tetragonal AgIn5 (#140), Pb_{In} center (9-fold site), 1 out of 20
functional: r2SCAN
remark: doubtful
substitution energy: 0.22 eV

Hf3Zr2Se7Te3 (P3m1), S substituting for Se (site 6 of 7), 1 in 21
functional: SevenNet-l3i5 (machine-learned potential)
remark: doubtful: it includes the strain energy of another functional's geometry
substitution energy: -0.36 eV

monoclinic GaAl3B2P6 (#5), C_{P} center (next to 2 Al and 2 B), 1 out of 18
functional: PBEsol
remark: doubtful: the cell isn't fully relaxed
substitution energy: 2.22 eV

orthorhombic CdZn3S3Se (#28), In_{Cd} center, 1 out of 4
functional: PBEsol
substitution energy: 1.29 eV

4H hexagonal elemental silver, Bi_{Ag} center (site 1 of 2), 1 out of 48
functional: LDA
remark: doubtful: it includes the strain energy of another functional's geometry
substitution energy: 0.59 eV

monoclinic barium orthotitanate, Ga_{Ti} center, 1 out of 4
functional: r2SCAN
substitution energy: 6.25 eV

rhombohedral PdRuF6 (#148), Os_{Ru} center, 1 out of 4
functional: r²SCAN+rVV10
remark: doubtful: the cells may be in different spin or electronic states, so their differences needn't come from the stated change
substitution energy: 0.37 eV

rhombohedral IGZO (#160), Fe_{Ga} center, 1 out of 7
functional: HSE06
substitution energy: 0.64 eV

1T-titanium(IV) sulfide, Pd_{Ti} center, 1 out of 9
functional: PBEsol
remark: doubtful: it includes the strain energy of another functional's geometry
substitution energy: 3.75 eV

cubic Fr2AgTlI6 (#225), Mg_{Tl} center, 1 out of 4
functional: PBEsol
remark: doubtful
substitution energy: -1.33 eV

trigonal Zr3S2Te4 (#156), Hf_{Zr} center (site 2 of 3), 1 out of 12
functional: HSE06+D3(BJ)
substitution energy: 0.20 eV

Ga5Al3N5P3 (P3m1), Ge substituting for Ga (site 4 of 5), 1 in 15
functional: PET-MAD-S 1.6 (machine-learned potential)
substitution energy: 0.80 eV

NaScP2S6 (Fdd2), I substituting for S (site 2 of 3), 1 in 24
functional: HSE06
substitution energy: 1.29 eV

triclinic FrSnTe3 (#2), In_{Sn} center, 1 out of 6
functional: r2SCAN
substitution energy: -0.05 eV

LaAg9Zn3 (P-1), Cd substituting for Ag (10-fold site), 1 in 18
functional: PET-MAD-S 1.6 (machine-learned potential)
substitution energy: -0.07 eV

orthorhombic sodium aurate (#63), Mg_{Au} center, 1 out of 8
functional: r2SCAN
substitution energy: -3.83 eV

rhombohedral YSc2Pd4Zn (#166), In_{Zn} center, 1 out of 4
functional: r²SCAN+rVV10
substitution energy: -0.26 eV

Ge7SSe3Te3 (Cm), Bi substituting for Ge (site 2 of 7), 1 in 28
functional: PET-MAD-S 1.6 (machine-learned potential)
substitution energy: 0.09 eV

monoclinic Ta3WS7Se (#8), Cl_{S} center (site 2 of 7), 1 out of 21
functional: r2SCAN
remark: doubtful: it includes the strain energy of another functional's geometry
substitution energy: -0.64 eV

monoclinic niobium ditelluride, Na_{Nb} center (site 2 of 2), 1 out of 9
functional: optB88-vdW
remark: doubtful: it includes the strain energy of another functional's geometry
substitution energy: 1.26 eV

ZrMo2ReS8 (Pmm2), Bi substituting for Mo (site 2 of 2), 1 in 4
functional: BEEF-vdW
remark: doubtful: it includes the strain energy of another functional's geometry
substitution energy: 3.93 eV

tetragonal NiRh2S4 (#141), Bi_{Ni} center, 1 out of 4
functional: PBEsol
substitution energy: 1.93 eV

tetragonal Nb14ZnSn (#123), Zr_{Nb} center (site 1 of 5), 1 out of 28
functional: MACE-MPA-0 (machine-learned potential)
substitution energy: 0.63 eV

benitoite-type BaSi4O9, Zn_{Si} center (6-fold site), 1 out of 8
functional: r²SCAN-L
remark: doubtful: it includes the strain energy of another functional's geometry
substitution energy: 7.74 eV

211 MAX phase Ti2AlC, substitutional vanadium on the aluminum site, 1 out of 8
functional: r2SCAN
substitution energy: 1.71 eV

Cs3KS2 (P-4m2), Rb substituting for Cs (site 2 of 3), 1 in 12
functional: r2SCAN
substitution energy: 0.06 eV

Sc2Sn3Bi (I41/amd), Zn substituting for Sn (next to 2 Bi, 6 Sc and 4 Sn), 1 in 12
functional: r2SCAN
substitution energy: 0.39 eV

rhombohedral Ti2Pt3Zn2 (#166), Al_{Zn} center, 1 out of 8
functional: PET-MAD-S 1.6 (machine-learned potential)
substitution energy: -0.60 eV

tetragonal PtNi2CuAl4 (#99), Ge_{Al} center (next to 6 Al and 8 Ni), 1 out of 16
functional: mBEEF
remark: doubtful: it includes the strain energy of another functional's geometry
substitution energy: 1.15 eV

hexagonal Mg3Y3CuZnAl (#174), La_{Y} center, 1 out of 9
functional: HSE06
remark: doubtful: it includes the strain energy of another functional's geometry
substitution energy: 0.22 eV

tetragonal In2Ga5Sb7 (#119), Cd_{Ga} center (site 1 of 3), 1 out of 10
functional: SOGGA
substitution energy: 0.56 eV

rhombohedral Ge7S2Se4Te (#160), Cl_{Te} center, 1 out of 4
functional: r²SCAN+SOC
remark: doubtful: it includes the strain energy of another functional's geometry
substitution energy: -0.07 eV